{"compound": "MgNi₂", "space_group": "P6₃/mmc, #194", "method": "r2SCAN", "L* value": 84, "CIELAB a*": 0.00, "CIE 1976 b* coordinate": 5, "C* value in CIELAB color space": 5}
{"compound": "BaFeRhO₆", "space_group": "P312, #149", "method": "r2SCAN+U", "modulus of rigidity [GPa]": 38.8, "Young's modulus [GPa]": 103, "negative ratio of transverse to axial strain": 0.32, "crystallographic density Dx [g/cm^3]": 5.11, "bulk modulus B [GPa]": 91.0, "universal anisotropic index": 1.2}
{"compound": "Ca2MgPt3Ge4", "space_group": "P-4m2", "method": "r2SCAN", "L* value": 78, "CIELAB a*": 0.00, "CIE 1976 b* coordinate": 20, "C* value in CIELAB color space": 20}
{"compound": "Cs₃KTh₂Te₆", "space_group": "C2/m, #12", "method": "r2SCAN+rVV10", "thorium 5f band centre (filled states only, valence band top at zero) [eV]": -0.94, "Te 5s orbital occupancy per atom": 1.7, "tellurium 5s band centre (filled states only, valence band top at zero) [eV]": -9.90, "Te 5p orbital occupancy per atom": 4.8, "tellurium 5p band centre (filled states only, valence band top at zero) [eV]": -1.36}